First-principles data

We ran harmonic transition-state theory on RPBE//rev-vdW-DF2 on the reaction Ru(acac)3* → Ru(acac)2* + acac* on Ru(0001) precovered with 1.3 acac per nm² (1.59 nm² cell, acac: acetylacetonate) (remark: the barrier may be too high, as the path starts above the reactants' lowest state; DFT didn't follow the whole path; may be too fast, as any rise to the separated fragments isn't counted; the reactant is unbound in this method, so this means little) and found that its log10 k_fwd (s⁻¹) at 200 °C is 5.0, its log10 k_fwd (s⁻¹) at 300 °C is 6.5 and its log10 k_fwd (s⁻¹) at 400 °C is 7.5.